First-principles data

Formula & System & Functional & Remark & pre-modification mean ICOHP of the Au-Au back bonds that survive, at surface Au that becomes bonded to 2 added O [eV] & Mean ICOHP per intact Au–Au back bond in the modified surface, surface Au carrying 2 added O [eV] \\
\hline
initially clean Au(111) after adsorption of 13.7 O atoms per nm² & 0.87 nm² supercell & r2SCAN+rVV10 & a rebuilt layer, which a real surface needn't reach; from a provisional projection & -0.68 & -0.53 \\